Computed values

HfTiNbGe (P4mm, tetragonal) by DFT-r2SCAN (remark: without LO-TO splitting) → highest zone-center phonon frequency 253 cm-1
Cs3TaS2Se2 (Fmm2), -1% biaxial strain in the (001) plane by DFT-PBEsol (remark: without LO-TO splitting) → highest zone-center phonon frequency 429 cm-1
SnC6Si (P3m1) by DFT-PBEsol (remark: without LO-TO splitting) → highest zone-center phonon frequency 1173 cm-1
In3Ga2AsBi4 (R3m, rhombohedral) by DFT-r2SCAN (remark: without LO-TO splitting) → highest zone-center phonon frequency 228 cm-1